First-principles data

W_Cu at the (112)[1-10] symmetric tilt grain boundary in θ-CuAl2, one solute atom per 0.83 nm²
functional: GGA-PBEsol
remark: not checked against measurements
E_seg at the most stable segregation site, relative to a substitutional site in bulk CuAl2 (negative if bound): -0.85 eV